- Cd4Te2SeS [I-42m], electrons: r2SCAN + SOC S (300 K, doping 1e+18 cm⁻³) -209 μV K⁻¹, S (300 K, doping 1e+19 cm⁻³) -71 μV K⁻¹, S (300 K, doping 1e+20 cm⁻³) -22 μV K⁻¹
- Cu2MgSiSe3S [Cm]: r²SCAN elastic stiffness constant C46 -0.5 GPa
- ScNbIr2Sb2 [Pmn21, #31]: r2SCAN + SOC (remark: The undoped crystal's own electrons and holes change the coefficient by 10 μV/K or more up to 10¹⁸ per cm³ at 600 K and up to 10¹⁹ at 900 K, and the second set's often at heavier doping and lower temperature too. Those values, of which some even have their sign reversed, hang on the gap, and on giving electrons and holes the same relaxation time. HSE06 gives these bands a gap of 0.94 eV) intrinsic conductivity normalised by the relaxation time τ at room temperature 5.8e-05 ×10¹⁸ per Ω m s, intrinsic conductivity normalised by the relaxation time τ at 600 K 0.031 ×10¹⁸ per Ω m s, intrinsic conductivity normalised by the relaxation time τ at 900 K 0.31 ×10¹⁸ per Ω m s
- BaGeTeO6 [P-6c2, #188]: r²SCAN phonon cut-off frequency ν_max 734 1/cm, arithmetic mean of the phonon frequencies 386 1/cm, Debye characteristic temperature from the first moment of the phonon spectrum 741 K, largest gap in the phonon spectrum 51 1/cm, zero-point vibrational energy (ZPVE) 71.9 meV/atom, isochoric specific heat capacity (298 K) 0.379 kJ/(kg K)
- GeP7 [P21/c]: HSE06 + SOC intrinsic conductivity normalised by the relaxation time τ at 600 K 0.00014 ×10¹⁸ per Ω m s, intrinsic conductivity normalised by the relaxation time τ at 900 K 0.0092 ×10¹⁸ per Ω m s
- ordered In1.5Al0.5F3 [Fmmm, #69]: HSE06 + SOC intrinsic conductivity normalised by the relaxation time τ at 900 K 0.00033 ×10¹⁸ per Ω m s
- chalcopyrite CdSiAs2 [I-42d, #122]: r2SCAN + SOC intrinsic conductivity normalised by the relaxation time τ at 600 K 8.6e-05 ×10¹⁸ per Ω m s, intrinsic conductivity normalised by the relaxation time τ at 900 K 0.0057 ×10¹⁸ per Ω m s
- Sr2MgAsP [Cmc21], holes: HSE06 + SOC S (600 K, doping 1e+18 cm⁻³) 581 μV K⁻¹, S (600 K, doping 1e+19 cm⁻³) 385 μV K⁻¹, S (600 K, doping 1e+20 cm⁻³) 204 μV K⁻¹, S (600 K, doping 1e+21 cm⁻³) 84 μV K⁻¹
- olivine-type Mg2SiS4, electron transport: r2SCAN + SOC S (900 K, doping 1e+18 cm⁻³) -580 μV K⁻¹, S (900 K, doping 1e+19 cm⁻³) -384 μV K⁻¹, S (900 K, doping 1e+20 cm⁻³) -205 μV K⁻¹, S (900 K, doping 1e+21 cm⁻³) -90 μV K⁻¹
- AgAsS2 [R-3]: r2SCAN + SOC intrinsic conductivity normalised by the relaxation time τ at 900 K 0.00058 ×10¹⁸ per Ω m s
- ordered ZnSn0.5Si0.5N2 [Pmn21, #31]: r²SCAN first moment of the normalized zinc partial phonon density of states 187 1/cm, first moment of the normalized tin partial phonon density of states 190 1/cm, first moment of the normalized silicon partial phonon density of states 513 1/cm, first moment of the normalized nitrogen partial phonon density of states 587 1/cm
- Ba2Ge5N8 [Pmn21, #31], holes: HSE06 + SOC S (600 K, doping 1e+18 cm⁻³) 735 μV K⁻¹, S (600 K, doping 1e+19 cm⁻³) 537 μV K⁻¹, S (600 K, doping 1e+20 cm⁻³) 338 μV K⁻¹, S (600 K, doping 1e+21 cm⁻³) 136 μV K⁻¹
- CrSnGeO6 [P42nm]: r2SCAN+U and HSE06 maximum polar LO phonon wavenumber 810 1/cm
- Ti3NbC4 [Cmmm, #65]: r²SCAN ΔHf -0.92 eV/atom
- KSmP2S6 [P21, #4]: r²SCAN one-dimensional r.m.s. amplitude of vibration of potassium atoms at 298 K 0.170 Å, one-dimensional r.m.s. amplitude of vibration of samarium atoms at 298 K 0.111 Å, one-dimensional r.m.s. amplitude of vibration of phosphorus atoms at 298 K 0.109 Å, one-dimensional r.m.s. amplitude of vibration of sulfur atoms at 298 K 0.127 Å
- AlTi4N3 [P63/mmc]: r²SCAN vibrational Helmholtz free energy at 50 K 72 meV/atom, vibrational Helmholtz free energy at 100 K 71 meV/atom, vibrational Helmholtz free energy at 200 K 66 meV/atom, vibrational Helmholtz free energy at 298 K 53 meV/atom, vibrational Helmholtz free energy at 600 K -20 meV/atom, vibrational Helmholtz free energy at 1000 K -172 meV/atom